Task: estimate the rev-vdW-DF2 result for the band of the Si-N stretch of NH2 bonded to Si (mixed with the motion of the slab's own bonds; 4 modes per cell) at the reacting site after the step N-H* + HfCl4 → N-HfCl3* + HCl on α-cristobalite SiO2(101) with 4.9 NH2 per nm² (1.6 nm² cell) (remark: not checked against measurements; one of several forms of this termination; the product may have lower forms).
Answer: I$_{IR}$ per cell (E ⊥ surface) 62 km/mol